formula	system	theory	remark	Hf 4f7/2 binding energy shift relative to the substrate peak [eV]
pristine (001) facet of m-HfO₂	surface Hf atom (bonded to 4 O, and to Cl of the adsorbate; 0.8 Å below the adsorbate-free surface's top heavy atom) beside reacted HCl (split into Cl (on Hf) and H (on O)), 0.95 nm⁻² coverage	PBEsol ΔSCF on r2SCAN+rVV10 geometries	its lab check passed, but had no case like this; the surface is metastable, as it has a lower form; other products may be lower; less sure for a transition metal in a compound	-0.01